DFT results

Formula, Space group, System, Theory, Result
TiNbS4 (titanium niobium sulfide), C2/m, (100)-oriented surface, r²SCAN+rVV10, workfunction 5.6 eV
HfGe3O8, C2/m, -, G0W0 from r²SCAN (with r²SCAN's spin-orbit coupling added), calculated minimum direct band gap (G0W0+SOC) 4.56 eV; lowest direct bandgap relative to the fundamental bandgap (one-shot GW with spin-orbit interaction) 0.00 eV
Rb-Ag-Au compound Rb3AgAu3, Cmcm, -, r²SCAN+rVV10, calculated E_g 0.0 eV
NaCaN4 (sodium calcium nitride), I41/amd, -, DFT (PBEsol), theoretical density 2.64 g cm⁻³; energy above the convex hull of competing phases 50 meV atom⁻¹; DOS at E_F 0.47 per eV per atom
Cd3Ge2Te3Se2, R3m, -, DD-RSH-CAM with spin-orbit coupling, calculated E_g 1.2 eV
Zr-Ti-Nb-In compound ZrTiNb3In, P4mm, -, r²SCAN+rVV10, theoretical density 7.73 g cm⁻³; energy above the convex hull of competing phases 32 meV atom⁻¹; cohesive energy 5.77 eV per atom; DOS at E_F 1.06 per eV per atom
gallium arsenate, I41md, "temperature: 300, bands: hse06, carriers: electrons, doping: 19", perturbation theory (r²SCAN), optical dielectric constant (AMSET input) 4.4
CdZnAs4 (cadmium zinc arsenide), F222, temperature: 300, "derived from AMSET without the carriers' screening of phonons (r²SCAN's bands fitted to HSE06's, with spin-orbit coupling), and from the phonons' Boltzmann equation (r²SCAN+rVV10)", "figure of merit zT at 900 K and optimal hole doping, with κ_l scaled from its 300 K value 1.51"